First-principles data

Sr2PtCu3 (R-3m), on the lattice of Sr2PtPd3
functional: DFT (PBEsol)
resistivity times mean free path, ρλ (along c): 18.31 10⁻¹⁶ Ω m²

AuCd₂Zn₃ (R3̄m)
functional: DFT (PBEsol)
resistivity times mean free path, ρλ (along c): 16.60 10⁻¹⁶ Ω m²

BaLa₂Mg₃ (P4/mmm)
functional: DFT (r2SCAN)
resistivity times mean free path, ρλ (along c): 26.41 10⁻¹⁶ Ω m²

Be₅Zr (P6/mmm)
functional: DFT (PBEsol)
resistivity times mean free path, ρλ (along c): 19.18 10⁻¹⁶ Ω m²

CaCuGe₂Ru (I4̄m2)
functional: DFT (r2SCAN)
resistivity times mean free path, ρλ (along c): 22.12 10⁻¹⁶ Ω m²

Al₂CuPt (P6̄m2)
functional: DFT (r2SCAN)
resistivity times mean free path, ρλ (along c): 10.03 10⁻¹⁶ Ω m²

AlBaCuPd (R3m)
functional: DFT (PBEsol)
resistivity times mean free path, ρλ (along c): 41.61 10⁻¹⁶ Ω m²

LaNZn (P4₂/mmc)
functional: DFT (r2SCAN)
resistivity times mean free path, ρλ (along c): 25.36 10⁻¹⁶ Ω m²